Simulation summary

* Sr<sub>6</sub>RhPt (space group #163), point defect V<sub>Rh</sub> (q = 0), 32-atom cell: r²SCAN DOS within ~0.4 eV of E<sub>F</sub> 0.654 states/eV per atom
* W<sub>4</sub>Mo<sub>3</sub> (space group #12): HSE DOS within ~0.4 eV of E<sub>F</sub> 0.379 states/eV per atom
* zinc indium selenide (space group #141), point defect Ag<sub>Zn</sub>, 1 in 4: GGA-PBEsol DOS within ~0.4 eV of E<sub>F</sub> 0.388 states/eV per atom
* Ti<sub>2</sub>RhC (space group #166): HSE DOS within ~0.4 eV of E<sub>F</sub> 0.477 states/eV per atom
* TiVGe (space group #139), point defect N<sub>i</sub> (q = 0), 30-atom cell: DFT-LDA DOS within ~0.4 eV of E<sub>F</sub> 0.564 states/eV per atom
* VMoPt<sub>14</sub> (space group #123): HSE DOS within ~0.4 eV of E<sub>F</sub> 0.700 states/eV per atom, spin polarization P close to the Fermi level 7.87 %, largest local spin magnetic moment μ<sub>spin</sub> 1.899 μB
* cerium fluorosulfide (space group #129): v2-sregTM DOS within ~0.4 eV of E<sub>F</sub> 1.073 states/eV per atom, spin polarization P close to the Fermi level 94.97 %, largest local spin magnetic moment μ<sub>spin</sub> 0.923 μB
* IrPd<sub>3</sub> (space group #139), point defect V<sub>Ir</sub> (q = 0), 32-atom cell: r²SCAN DOS within ~0.4 eV of E<sub>F</sub> 1.372 states/eV per atom
* Ba<sub>4</sub>Mg<sub>3</sub> (space group #65), point defect Pb<sub>Mg</sub>, 1 in 12: r²SCAN DOS within ~0.4 eV of E<sub>F</sub> 1.251 states/eV per atom
* Fe<sub>7</sub>Co (space group #139), point defect Pt<sub>Fe</sub> (site 1 of 3), 1 in 28: GGA-PBEsol DOS within ~0.4 eV of E<sub>F</sub> 0.861 states/eV per atom, spin polarization P close to the Fermi level 12.38 %, net spin magnetic moment per cell 71.47 μB, largest local spin magnetic moment μ<sub>spin</sub> 2.567 μB
* SmVO4 (space group I41/a): r2SCAN-L DOS within ~0.4 eV of E<sub>F</sub> 0.505 states/eV per atom, spin polarization P close to the Fermi level 99.98 %, largest local spin magnetic moment μ<sub>spin</sub> 4.883 μB
* BaCaCuO<sub>3</sub> (space group #12): GGA-PBEsol DOS within ~0.4 eV of E<sub>F</sub> 0.126 states/eV per atom, isotropic shear modulus μ (Hill approximation) 51.69 GPa, Hill-averaged Young's modulus 133.0 GPa, Poisson's ratio (Hill) 0.287, speed of sound (longitudinal, polycrystalline) 5.554 km s⁻¹, transverse elastic wave velocity in the polycrystal 3.037 km s⁻¹
* ZnVAlO<sub>4</sub> (space group #74): SOGGA DOS within ~0.4 eV of E<sub>F</sub> 0.358 states/eV per atom, spin polarization P close to the Fermi level 99.51 %, largest local spin magnetic moment μ<sub>spin</sub> 1.810 μB
* TiTaAl<sub>4</sub> (space group #63): TM DOS within ~0.4 eV of E<sub>F</sub> 0.436 states/eV per atom
* theta-Al<sub>2</sub>Cu (space group #140), point defect Mn<sub>Cu</sub>, 6.25% Mn: v2-sregTM DOS within ~0.4 eV of E<sub>F</sub> 0.379 states/eV per atom, spin polarization P close to the Fermi level -1.66 %, net spin magnetic moment per cell 2.716 μB, largest local spin magnetic moment μ<sub>spin</sub> 2.367 μB
* TiNb<sub>4</sub>C<sub>4</sub> (space group #87), point defect Ti<sub>Nb</sub> (q = 0), 36-atom cell: HSE DOS within ~0.4 eV of E<sub>F</sub> 0.309 states/eV per atom